Simulation summary

We ran rev-vdW-DF2//r²SCAN+rVV10 on the reaction Hthd → thd* + H* (by O-H scission, opening one of the surface's Si-N bonds; Hthd = 2,2,6,6-tetramethyl-3,5-heptanedione (enol)) on amorphous Si3N4 with 4.3 NH2 and 4.3 NH per nm² (2.33 nm² cell) (remark: r2SCAN+rVV10 missed its lab check on barriers; its edge-sharing tetrahedra may be unusually reactive; one patch of a glass that a learned potential made; the slab has a lower form) and found that its E_a from the adsorbed state is 0.46 eV and its E_TS relative to the separated reactants is -0.26 eV.